First-principles data

HISS run on near-interfacial interstitial H in a stack of nitrided SiO₂ on the polar faces of 4H-SiC, 3.5 Å into the amorphous SiO2 from interface 1, the Si face, (0001), of 4H-SiC against nitrided SiO2, bonded to 1 C at charge +1, bonded to 1 Si at charge -1, Fermi level at the VBM of 4H-SiC, against H2 molecules (remark: one site in one model; not checked against measurements) finished: formation energy, charge state 0 = 2.29 eV
rev-vdW-DF2 run on enol Hacac on the unpassivated titanium (0001) surface, 0.84 intact molecules per nm² (remark: the program warned about an electronic state; at best metastable, as a reacted form is lower in r2SCAN+rVV10) finished: shortest O(adsorbate)-Ti(surface) bond length = 2.01 Å
ωB97M-V//r²SCAN+rVV10 run on amorphous HfO2 with 6.7 OH per nm², reaction O-H* + Hf(OtBu)4 → O-Hf(OtBu)3* + tBuOH (Hf(OtBu)4 = tetrakis(tert-butoxo)hafnium) at a full inhibitor layer of aniline (bound by aniline + OH* → C6H6N* + H2O; 4.2 per nm²), 1.19 nm² cell (remark: not checked against measurements; a surface atom is drawn up, over an unknown barrier; one patch of a glass that a learned potential made) finished: reaction energy from the separated reactants to the adsorbed products = 0.84 eV
HSE06 run on alpha-Al₂O₃ (R3̄c, rhombohedral), point defect W_Al, ground-state configuration in each charge state (remark: the supercell may bias an open shell's anisotropy; not checked against measurements) finished: minimum eigenvalue of the elastic dipole tensor P(q = +1), electron chemical potential at the VBM (positive for a defect that expands the host) = 10.5 eV, intermediate principal value of the elastic dipole tensor (positive = expansive) for charge state +1, Fermi level at the VBM = 12.1 eV, highest principal component of the elastic dipole tensor, P_max (charge state +1, Fermi level at the valence band maximum, positive for expansion of the host) = 19.1 eV
rev-vdW-DF2 run on β-Si₃N₄(0001) with NH₂ and NH coverages of 6.0 and 6.0 nm⁻², band of the symmetric N-C stretch of CH3 bonded to N (mixed with the rock of CH3 bonded to N; one mode per cell) at the reacting site after the step N-H* + SiMe2(NMe2)2 → N-SiMe2(NMe2)* + HNMe2, A_cell = 1.5 nm² (remark: such values missed their lab check in r2SCAN+rVV10; the product may have lower forms) finished: ν̃_harm = 963 cm^-1
RPBE//rev-vdW-DF2 run on MoO(NH₂)Cl₃* decomposition to MoO(NH₂)Cl₂* + Cl* over Mo/N-terminated β-Mo₂N(001) (remark: this method puts whole depositions too far uphill) finished: reaction energy relative to isolated adsorbed species, without coadsorbate interactions = -0.62 eV
r²SCAN ΔSCF on r²SCAN+rVV10 geometries run on SiO₂(101) (α-cristobalite, single SiOH: 4.9 nm⁻²), F atom (in F3Ge; bonded to Ge; one of 3 alike) of reacted GeF4 (split into F3GeHO (with OH from the slab, with no bond to the surface) and F (on Si)), coverage 0.61 × 10¹⁴ cm⁻² (remark: not checked against measurements; other products may be lower) finished: F 1s binding energy minus that of F bonded to Ge in gaseous GeF₄ = -1.62 eV, initial-state term of ΔEB(F 1s) relative to F attached to Ge in GeF₄ gas = -0.84 eV, final-state contribution to the F 1s core-level shift relative to F bonded to Ge in gas-phase GeF₄ = -0.78 eV
r2SCAN run on amorphous mixed oxide of indium, gallium and zinc in the atomic proportions 4:1:1, Ga atom (bonded to 4 O; 2.99 Å from the defect) at interstitial H (charge +1; as a hydroxyl; nearest metals In at 2.4 Å, In at 2.8 Å, In at 2.8 Å, In at 2.9 Å and Ga at 3.0 Å) (remark: not checked against measurements; a learned potential made the glass; without the cell's charged background, about 0.2 eV higher per unit of positive charge; with the core hole its sign may differ) finished: Ga 1s XPS binding energy shift (initial-state approximation) referenced to the mean of all Ga sites in the defect-free film = -0.07 eV, initial-state ΔBE(Ga 1s) vs. the same atom without the defect = -0.01 eV
PBEsol run on TaN (P6̄m2, hexagonal), WC-type, uniaxial strain perpendicular to (0001), lateral lattice parameters fixed (remark: past the first instability in r2SCAN) finished: true stress at 33% elongation = 113.5 GPa, true stress at 36% elongation = 112.3 GPa, true stress at 39% elongation = 109.1 GPa
detailed balance with unit sticking on optB88-vdW//rev-vdW-DF2 run on NH₃/Mo₅Si₃(110) (Si-terminated) (remark: the same calculation in rev-vdW-DF2 missed its lab check on binding energies) finished: log10 k_des(200 °C) in s⁻¹ = 6.7, log10 k_des(300 °C) in s⁻¹ = 8.2, log10 k_des(400 °C) in s⁻¹ = 9.2
LAK on r²SCAN geometries run on amorphous InGaZnO4 of low density (4.75 g/cm³), In atom (bonded to 5 O; 3.81 Å from the defect) at an O vacancy (charge +2; the missing O was bonded to 3 In and 1 Ga; nearest metals In at 2.4 Å, In at 2.6 Å, Ga at 2.7 Å, In at 3.0 Å and Zn at 3.6 Å) (remark: such values missed their lab check, which had only other elements; a learned potential made the glass; the structure isn't a minimum in HSE06; includes a lasting rearrangement of the glass) finished: ¹¹⁵In quadrupolar coupling constant C_Q = 363 MHz
r²SCAN+rVV10 run on clean (110) surface of RuAl, surface Al atom (bonded to 6 Ru and 3 Al, and to Cl of the adsorbate; level with the adsorbate-free surface's top heavy atom) beside reacted WOCl4 (split into Cl3OW (on Al and Ru) and Cl (on Al and Ru)), coverage 1.00 × 10¹⁴ cm⁻² (remark: other products may be lower) finished: minimum Al–Ru bond length = 2.48 Å, largest bonded Al–Ru distance = 2.75 Å, minimum Al–Al bond length = 2.84 Å, longest Al–Al bond = 2.99 Å, interatomic distance of the Al-Cl bond (substrate to adsorbate) = 2.41 Å
transition-state theory on ωB97M-V//r²SCAN+rVV10 run on hydroxylated m-ZrO₂(1̄11) with 4.5 bridging OH/nm², reaction Ru(chd)(CO)3 → Ru(chd)(CO)2* + CO (Ru(chd)(CO)3 = tricarbonyl(1,3-cyclohexadiene)ruthenium), 10 Pa gas pressure, 1.33 nm² cell (remark: r2SCAN+rVV10 missed its lab check on sticking probabilities) finished: Arrhenius Ea of the reaction from the adsorbed state at 250 °C = 1.46 eV, log10 of the rate constant from the adsorbed state in s⁻¹ at 250 °C = -1.3, log kb (base 10, backward reaction, s⁻¹) at 250 °C = 4.7, log10 of the reactive uptake coefficient at 250 °C = -11.9
HSE06 run on bixbyite In2O3 (Ia-3), Zn on In's site, charge 0, spin 1/2, on the In site with 6 O at a mean 2.19 Å, about C2 symmetry, nucleus: In with 6 O at 2.12 to 2.24 Å, 4.93 Å from the atom with the most spin, mean of 2 alike (remark: a lower, rearranged state exists; the isotropic part lacks core polarization) finished: A(¹¹⁵In) principal value (smallest in magnitude) = -14.7 MHz, A(¹¹⁵In) principal value (second largest in magnitude) = -16.2 MHz, largest-magnitude principal value of the ¹¹⁵In hyperfine tensor = -16.4 MHz
harmonic transition-state theory on rev-vdW-DF2 run on cyclo[C(CHC)CHCCHCHCH]* + O* → cyclo[C(CHC)CCCHCHCH]* + OH* on Ru(101̄1) (remark: this method missed its lab check on barriers; the barrier may be too low, as DFT didn't follow the whole path) finished: log10 of the forward rate constant in s⁻¹ at 200 °C, per site at unit coverages = -3.7, log10 of the forward rate constant in s⁻¹ at 300 °C, per site at unit coverages = -0.8, log10 of the forward rate constant in s⁻¹ at 400 °C, per site at unit coverages = 1.3, log10 of the reverse rate constant in s⁻¹ at 300 °C, per site at unit coverages = 2.4
RPBE-D3//r²SCAN+rVV10 run on NiCp2 adsorbed on Si(100)-(2×1), with one H on each dimer atom, coverage 0.85 per nm², reacted: 2 of its C on 1 Si, inserted into a surface bond, and in the adsorbate 2 Ni-C bonds opened, and in the surface 1 Si-Si bond opened (remark: not checked against measurements; other products may be lower) finished: reactive adsorption energy E_ads vs. gas-phase adsorbate (more negative = stronger binding) = -0.89 eV
optB88-vdW//rev-vdW-DF2 run on CCCC(CF₂)O(a) → CCCC(CF)O(a) + F(a) on the Al-terminated (001) face of θ-CuAl₂ (remark: the same calculation in rev-vdW-DF2 missed its lab check) finished: activation barrier relative to the adsorbed reactant = 0.36 eV
HSE06 (relaxed in HSE06) run on intact O₂ molecule in the interstitial space of amorphous In–Ga–Zn oxide (In/Ga/Zn = 1/1/4), cavity-adjacent site, triplet η¹-O₂ on Zn when q = 0, r(Zn–O) = 2.48 Å, terminal O not metal-coordinated (remark: a learned potential made the glass; not checked against measurements, and a related check on crystals missed; one site in one model) finished: E_CBM - E(0/−2) = 0.57 eV, E_CBM - E(0/−1) = 0.66 eV, E_CBM - E(−1/−2) = 0.47 eV
scalar-relativistic r²SCAN run on an isolated pair of neutral Rb and Te atoms, lowest electronic state found finished: HOMO eigenvalue at an interatomic distance of 2.2 Å = -3.91 eV, HOMO eigenvalue at an interatomic distance of 2.4 Å = -4.35 eV, HOMO eigenvalue at an interatomic distance of 2.6 Å = -4.13 eV
ωB97M-V/SMD//B3LYP-D4 run on the third transition state in the aqueous cleavage of the Ge-N bond of Ge(OH)3-NH2 (a cluster model of the oxidised surface of a nitride of Ge) by HF2⁻, 3 further explicit waters, etchant at 1 mol/L, associative path; at this point: Ge-N breaks finished: Ge(central)–N(leaving) Wiberg index = 0.10, IAO-derived charge of the germanium center = 1.77 e, IAO atomic charge on the departing N atom = -0.84 e
HSE06 run on monoclinic Ga₂O₃, point defect Kᵢ, at the global minimum of its migration energy profile (remark: a rival form or path lies close; not checked against measurements) finished: relaxation volume in charge state +1 with the Fermi level at the valence band maximum = 21.9 Å³, relaxation volume ΔV_rel of the +1 charge state, Fermi energy at the conduction band edge = 29.3 Å³
RPBE//rev-vdW-DF2 run on the reaction cyclo[CH2CH2CH2CHCH]* → cyclo[CH2CH2CHCHCH]* + H* on Ir(111) (remark: not checked against measurements) finished: reaction energy relative to isolated adsorbed species, without coadsorbate interactions = -0.11 eV
ωB97M-V//ωB97X-D3(BJ) run on gas-phase dissociation Si(NMe2)3⁺ → Si(NMe2)2 + NMe2⁺ (remark: not checked against measurements; a ground state's spin is unsure; the ion is taken intact, though it has a lower isomer) finished: dissociation energy at 0 K = 5.92 eV
harmonic transition-state theory on r²SCAN+rVV10//rev-vdW-DF2 run on reaction Mo(CH2CHCH2)Cp(CO)2* → Mo(CH2CHCH2)(CO)2* + (Cp)* on Mo(110) precovered with 1.7 (Cp) per nm², lateral cell area: 1.75 nm² (remark: the same calculation in rev-vdW-DF2 missed its lab check on clean surfaces' barriers; an adsorbed state may be short-lived; a lower path may have been missed; only an estimate, as no saddle converged; may be too fast, as any rise to the separated fragments isn't counted; DFT didn't follow the whole path) finished: lg(k_fwd/s⁻¹) at 200 °C = -13.6, lg(k_fwd/s⁻¹) at 300 °C = -8.6, lg(k_fwd/s⁻¹) at 400 °C = -5.1